First-principles data

Within r²SCAN, Mo2IrPt [#25] is found to have a wavelength (dip in reflectance) of 690 nm and a reflectance (dip in reflectance) of 55 %.
Y2Cu5Zn5 [#47] was studied in r²SCAN, where its wavelength (dip in reflectance) equals 410 nm and its reflectance (dip in reflectance) equals 34 %.
SrPt4In [#216] was studied in r²SCAN, where its wavelength (dip in reflectance) equals 500 nm and its reflectance (dip in reflectance) equals 55 %.
La5SiTe4 [I4/m] was studied in r²SCAN+rVV10, where its wavelength (dip in reflectance) equals 620 nm and its reflectance (dip in reflectance) equals 24 %.
Within r²SCAN, Fe2Co3Zn [#65] is found to have a wavelength (dip in reflectance) of 480 nm and a reflectance (dip in reflectance) of 53 %.
Ca2TaIr3 [#194] was studied in r²SCAN, where its wavelength (dip in reflectance) equals 440 nm and its reflectance (dip in reflectance) equals 46 %.
Co3NiSi8 [Pm-3m] was studied in r²SCAN, where its wavelength (dip in reflectance) equals 660 nm and its reflectance (dip in reflectance) equals 22 %.
Within r²SCAN, Sc5Ru4Cu [P4/mmm] is found to have a wavelength (dip in reflectance) of 650 nm and a reflectance (dip in reflectance) of 39 %.
ZrTiAl4 [F-43m] was studied in r²SCAN, where its wavelength (dip in reflectance) equals 570 nm and its reflectance (dip in reflectance) equals 55 %.
Within r²SCAN, CaZnGe2 [P21/m] is found to have a wavelength (dip in reflectance) of 540 nm and a reflectance (dip in reflectance) of 46 %.
Hf2MnIr [#123] was studied in r²SCAN, where its wavelength (dip in reflectance) equals 640 nm and its reflectance (dip in reflectance) equals 48 %.
ScHf3N2 [#164] was studied in r²SCAN, where its wavelength (dip in reflectance) equals 730 nm and its reflectance (dip in reflectance) equals 36 %.